DFT (LDA) run on triclinic C16H11N3 (P-1), at a pressure of 2 GPa finished: computed direct band gap = 1.688 eV
B1WC run on tetragonal Ba2 Se3 Sr2 Te1 (I4/mmm), at a pressure of 6 GPa finished: computed direct band gap = 2.330 eV